Simulation summary

an adatom of H on the Se face on free-standing monolayer WSSe (Janus 2H) by HSE06 hybrid DFT (remark: the same atoms are lower as another defect; such values missed their lab check) → transition level ε(+1/0) measured from the VBM 0.89 eV, transition level ε(+1/0) measured down from the CBM 1.35 eV, ε(+1/0) vs. vacuum -4.93 eV, transition level ε(0/-1) measured from the VBM 1.79 eV, transition level ε(0/-1) measured down from the CBM 0.45 eV, ε(0/-1) vs. vacuum -4.03 eV
hexagonal lanthana, Mo<sub>i</sub> center by r2SCAN with HSE06 band edges (remark: a lower state may be missing; less sure for a partly filled d or f shell; r2SCAN misplaces the host's 4f levels; an unsure finite-size correction; the host's gap may be too narrow) → transition level ε(+6/+4) measured from the VBM 1.80 eV, transition level ε(+6/+4) measured down from the CBM 3.49 eV, transition level ε(+4/+3) measured from the VBM 2.22 eV, transition level ε(+4/+3) measured down from the CBM 3.06 eV
2H-MoSe2 [P63/mmc], interstitial Na by r2SCAN+rVV10 with HSE06 band edges + a hydrogenic model with r2SCAN's band mass (remark: a lower state may be missing) → transition level ε(+1/0) measured from the VBM 1.34 eV, transition level ε(+1/0) measured down from the CBM 0.05 eV
excess Al atom in non-crystalline Sc<sub>2</sub>O<sub>3</sub>, most stable site in each amorphous cell, cell-averaged by DD-PBE0 on r2SCAN geometries (remark: not checked against measurements; a learned potential made the glass; charge or spin leaves the guest in some cells; an electronic state is unsure; this method may prefer other sites; a charge between them is left out, as it didn't stay on the guest) → transition level ε(+3/+1) measured from the VBM 4.84 eV